Computed values

Within r2SCAN, orthorhombic Ag2ZrSe2O6F2 in Cmce, No. 64 is found to have an electron polaron level depth (E_CBM − ε_pol) of 1.86 eV and a self-trapping energy E_ST for electrons of 0.16 eV.
Mn3C2 in R-3c was studied in r2SCAN, where its elastic shear modulus equals 109 GPa and its modulus of elasticity equals 283 GPa.
Within r2SCAN, NaBa2IrO6 in Fm-3m is found to have a largest local moment of 0.72 μB, a magnetization of 0.00 T, an unsigned degree of spin polarisation at E_F of 0.00 % and an energy change from FM to the most stable non-FM ordering of -15 meV per magnetic atom.
Within r2SCAN, CaV2O6 in Pbcn is found to have a heat of formation of -2.81 eV atom⁻¹. In the lab, CaV2O6 (C2/m) shows a formation enthalpy of -2330 kJ/mol, or -2.683 eV/atom (298 K).
CsW2O6 in Fd-3m was studied in r2SCAN, where its average volume per atom equals 15.3 Å^3/atom.
Within r2SCAN, an interstitial He atom in cubic magnesium rhodium platinum arsenide (Mg4Rh6PtAs6) in Im-3m, No. 229 (remark: in a cell of 17 atoms) is found to have a binding energy (BE) of one additional He atom of -2.06 eV and a ΔV_rel(He_i) of 6.8 Å³.
a (110)-oriented cubic Sr3BSbN2 surface in Pm-3m, No. 221 was studied in r²SCAN+rVV10 (remark: may be polar), where its γ_surf equals 1.10 J/m^2.
trigonal IrTi4B3C2 in P-3m1, No. 164 was studied in r2SCAN, where its elastic shear modulus equals 177 GPa and its modulus of elasticity equals 431 GPa.
Within r2SCAN, a (101)-oriented orthorhombic Sn2InCuCo2Ta2Hf surface in Imm2, No. 44 (spin-restricted) (remark: may be polar) is found to have a γ_surf of 2.03 J/m^2.
Within r2SCAN, tetragonal GaMg6Li5Na4Sb8O32 in I-4, No. 82 is found to have a heat of formation of -2.06 eV atom⁻¹.
Within r2SCAN, tetragonal Sc3GeS2 in I4/mmm, No. 139 is found to have a net magnetic moment μ of 0.00 μB/atom.
Within r²SCAN+U, Ca6CoFe(SeO3)8 in I-4 (remark: the magnetic order is undecided) is found to have a net magnetic moment μ of 0.17 μB/atom.
Ba2FeTaO6 in Fm-3m was studied in r²SCAN+U, where its heat of formation equals -3.00 eV atom⁻¹.
Within r²SCAN+rVV10, rhombohedral Bi6Y7Pb2CaTe24 in R3m, No. 160 is found to have a heat of formation of -0.90 eV atom⁻¹.
Within r2SCAN, tetragonal barium hafnium oxide (Ba3HfO5) in P4/ncc, No. 130 is found to have an average volume per atom of 19.6 Å^3/atom.
Within r2SCAN, orthorhombic potassium zirconium tin oxide (K2Zr2SnO7) in Pnma, No. 62 is found to have a bulk modulus of 92 GPa.
Within r2SCAN, L21 InAg2La is found to have a calculated band gap of 0.00 eV.
orthorhombic AlZnBaKTe4 in I222, No. 23 was studied in r²SCAN+rVV10, where its bulk modulus equals 33 GPa.
Within r²SCAN+D4, a (0001)-oriented hexagonal SbTe2 surface in P6_3mc, No. 186 is found to have a γ_surf of 0.15 J/m^2.
Within DD-RSH-CAM with spin-orbit coupling, rhombohedral Cd2Ca2SrAs2Se2 in R-3m, No. 166 is found to have a calculated excess of the smallest direct bandgap over the fundamental bandgap at the DD-RSH-CAM level of 0.01 eV.
monoclinic manganese vanadium oxide (MnV2O3) in C2/m, No. 12 was studied in r2SCAN, where its crystallographic density D_x equals 5.64 g/cm³, its formation energy with respect to competing phases equals 101 meV atom⁻¹ and its E_coh equals 5.62 eV atom⁻¹.
TlSbO2 in C2/c was studied in r2SCAN, where its crystallographic density D_x equals 6.99 g/cm³, its formation energy with respect to competing phases equals 9 meV atom⁻¹ and its E_coh equals 3.77 eV atom⁻¹.
monoclinic Hf4LaBa2TlO12 in Pm, No. 6 was studied in r2SCAN, where its average volume per atom equals 14.2 Å^3/atom.
Within r2SCAN, tetragonal Sc3AsTe in P4/nmm, No. 129 (remark: the magnetic order is undecided) is found to have a largest local moment of 0.26 μB, a magnetization of 0.03 T, an unsigned degree of spin polarisation at E_F of 8 % and an energy change from FM to the most stable non-FM ordering of 0.0 meV per magnetic atom.
a (201)-oriented orthorhombic Li-Th-Cu compound LiThCu4 surface in Cmmm, No. 65 was studied in r2SCAN, where its γ_surf equals 1.25 J/m^2.
triclinic NbSb3O8 in P-1, No. 2 was studied in r2SCAN, where its net magnetic moment μ equals 0.00 μB/atom.
Within HSE06, orthorhombic barium silver oxide (BaAgO2) in Pnma, No. 62 is found to have a calculated band gap of 0.68 eV.
orthorhombic chromium(VI) oxide (CrO3) in Ama2, No. 40 was studied in r²SCAN+rVV10, where its heat of formation equals -1.66 eV atom⁻¹. Experimentally, it has a formation enthalpy of -585.8 kJ/mol (298 K).
Within r2SCAN, rhombohedral Ti-V-Mo-Tc compound Ti2VMo2Tc2 in R-3m, No. 166 is found to have a heat of formation of -0.37 eV atom⁻¹.
Within HSEsol, ZrTaRu2 in P4/mmm is found to have a largest local moment of 0.19 μB and a magnetization of 0.04 T.
KIrTe2 in R-3m was studied in r²SCAN+rVV10, where its elastic shear modulus equals 29 GPa and its modulus of elasticity equals 74 GPa.
Within r²SCAN+rVV10, orthorhombic InBa2AsTe2 in Pnma, No. 62 is found to have an elastic shear modulus of 18 GPa and a modulus of elasticity of 45 GPa.